First-principles data

compound, system, method, remark, "mean adsorption energy per O atom, O taken from gaseous H2O minus H2, negative if exothermic [eV]"
a layer of atomic O on the stepped Rh(211) surface, 9.9 O atoms/nm², RPBE on rescaled rev-vdW-DF2 geometries, the same calculation in rev-vdW-DF2 missed its lab check on pure metals, 0.96
layer of atomic O on the Mo/Si-terminated tetragonal MoSi2(110) surface, 9.3 × 10¹⁴ O atoms/cm², BEEF-vdW on rescaled rev-vdW-DF2 geometries, the same calculation in rev-vdW-DF2 missed its lab check on pure metals, -0.66